Calculated properties

La$_2$PdCuGe$_4$ (Amm2, #38) was studied in DFT (r2SCAN), where its colour CIELAB (L*) equals 77, its colour CIELAB (a*) equals 0.00, its colour CIELAB (b*) equals 6 and its colour CIELAB (C*) equals 6.